Simulation summary

| Crystal | Symmetry | Method | Remark | Formation energy [eV per atom] |
|---|---|---|---|---|
| Li2Br3 | R-3c | PET-OMat-S (machine-learned potential) | - | -1.19 |
| K2AuScCl6 | Fm-3m, no. 225 | PET-OMat-S (machine-learned potential) | - | -1.76 |
| Rh3Pb2S2 | R-3m, no. 166 | DFT-PBE | doubtful: it includes the strain energy of another functional's geometry | -0.35 |
| Ga3AlN2Sb2 | Pmm2 | DFT-PBEsol | - | -0.07 |